Calculated properties

α-cristobalite SiO2(101) with a single-silanol density of 4.9 nm⁻², band of the antisymmetric Ru-C stretch of CH bonded to two C and Ru (mixed with the skeletal bend at CH bonded to two C and Ru; one mode per cell) at the reacting site before the step O-Ru(C5H5)* + H2O + H2O → O-Ru(OH)* + CpH + H2O (earlier: RuCp2 binds at O-H and loses Cp as CpH), 1.6 nm² supercell by PBEsol (remark: not checked against measurements; rough, from few k-points) => in-plane infrared intensity I_x + I_y per cell 6.3 km/mol
Si(110) with adsorbed H covering the rest of the surface, band of the bend of H bonded to two Si (one mode per cell) at the reacting site after the step SiH3* → SiH* + H2(g) (at two bonded surface atoms (Si-SiH3 and Si-H)), 1.3 nm² supercell by PBEsol (remark: not checked against measurements; the product may have lower forms) => infrared band strength per cell for out-of-plane polarisation 1.6 km/mol
bare (0001)-oriented β-Si3N4 surface, band of the C-C stretch of CH3 bonded to C (mixed with the N-C stretch of CH3 bonded to N; the 2nd highest in wavenumber of 3 such; 2 modes per cell) at the reacting site after the step Hf(NEtMe)4 → Hf(NEtMe)3* + NEtMe*, 1.5 nm² supercell by rev-vdW-DF2 (remark: not checked against measurements; the product may have lower forms) => infrared band strength per cell for out-of-plane polarisation 16 km/mol
bare Ru(0001), band of the symmetric N-C stretch of CH3 bonded to N (one mode per cell) at the reacting site before the step SiMe3* → SiMe2* + Me* (earlier: SiMe3(NMe2) dissociates at its bond to NMe2), 1.0 nm² cell by rev-vdW-DF2 (remark: not checked against measurements) => infrared band strength per cell for out-of-plane polarisation 3.9 km/mol
amorphous InGaZnO4 slab bearing 6.9 OH per square nanometer of surface, band of the bend of OH bonded to Ga (the higher in wavenumber of 2 such; one mode per cell) at the reacting site before the step O-H* + WF6 → O-WF5* + HF, 1.2 nm² supercell by r2SCAN+rVV10 (remark: not checked against measurements; one small patch, and a learned potential made the glass) => infrared band strength per cell for out-of-plane polarisation 19 km/mol